Task: estimate the r2SCAN+rVV10 result for AgAuCl2 (C2/m).
Answer: mean Bader charge (Ag) 0.58 e, mean Bader charge (Au) 0.29 e and mean Bader charge (Cl) -0.43 e

Q: What does r2SCAN give for MoBe$_{22}$ (Fd-3m)?
A: The electrons per atom (filled shells, Mo 4d) is 5.4 and the band centre from the Fermi level (filled shells, Mo 4d) is -2.49 eV.

Q: What does r2SCAN+rVV10 give for C$_3$H$_4$Cl$_2$N$_4$O$_4$ (Cc)?
A: The energy above hull is 662 meV/atom, the cohesive energy is 3.97 eV/atom and the density is 1.93 g/cm³.

Q: What does r2SCAN shifted to the HSE06 gap give for MgZnO2 (R-3m)?
A: The refractive index at long wavelengths is 1.92, the electronic permittivity is 3.67, the refractive index at 589 nm is 1.97, the birefringence at long wavelengths is 0.256, the birefringence at 589 nm is 0.280 and the Abbe number is 23.

Task: estimate the r2SCAN result for AcAlTeO$_6$ (P-31c).
Answer: nearest neighbours (Al–O) 1.92 Å, nearest neighbours (Te–O) 1.93 Å and nearest neighbours (Ac–O) 2.54 Å

Task: estimate the r2SCAN result for CaLaCu$_2$Ge$_4$ (Amm2).
Answer: field gradient Vzz (Ca) -0.73 ×10²¹ V/m², field gradient's asymmetry (Ca) 0.26, quadrupole coupling size (Ca) 0.717 MHz, highest NQR line (Ca) 0.153 MHz, field gradient Vzz (La) -5.32 ×10²¹ V/m² and field gradient's asymmetry (La) 0.51

Task: estimate the r2SCAN+rVV10 result for C$_4$H$_8$Li$_2$O$_8$ (P-1).
Answer: elastic constant (C11) 63.4 GPa, elastic constant (C12) 24.0 GPa, elastic constant (C13) 39.4 GPa, elastic constant (C22) 46.3 GPa, elastic constant (C23) 19.6 GPa and elastic constant (C33) 54.6 GPa

Q: What does r2SCAN give for La5PdSn2 (Pbam)?
A: The reflectance (450 nm) is 47 %, the reflectance (550 nm) is 48 %, the reflectance (633 nm) is 51 % and the reflectance (650 nm) is 51 %.

Q: What does r2SCAN+U+rVV10 give for Rb3SrCr2Cl9 (P-3m1)?
A: The volume is 27 Å³ per atom.

Task: estimate the r2SCAN+rVV10 result for SrBrCl (P2$_1$/m).
Answer: volume 32 Å³ per atom

Q: What does r2SCAN give for NbV2As3 (Pmc21)?
A: The mean Bader charge (Nb) is 1.17 e, the mean Bader charge (V) is 1.05 e and the mean Bader charge (As) is -1.09 e.

Q: What does r2SCAN with spin–orbit coupling give for Na4LiIO6 (C2/m)?
A: The valence spin splitting is 0.00 meV, the valence spin splitting coefficient α is 0.00 eV Å, the conduction spin splitting is 0.00 meV and the conduction spin splitting coefficient α is 0.00 eV Å.

Task: estimate the r2SCAN+U result for Ba2NiPaO6 (Fm-3m).
Answer: reflectance (450 nm) 12 %, reflectance (550 nm) 9 %, reflectance (633 nm) 5 % and reflectance (650 nm) 4 %

Q: What does r2SCAN give for V4Mn5Fe (P4/mmm)?
A: The nearest neighbours (V–Mn) is 2.53 Å and the nearest neighbours (Mn–Fe) is 2.58 Å.

Q: What does r2SCAN give for PaCuPO (P4/nmm)?
A: The electrons per atom (filled shells, P 3p) is 3.8, the band centre from the Fermi level (filled shells, P 3p) is -4.23 eV, the electrons per atom (filled shells, O 2p) is 4.6 and the band centre from the Fermi level (filled shells, O 2p) is -6.38 eV.

Q: What does r2SCAN give for LaAu$_2$Ga$_2$ (I4/mmm)?
A: The interband ε2 (3 eV) is 6.8 and the interband ε2 (5 eV) is 8.7.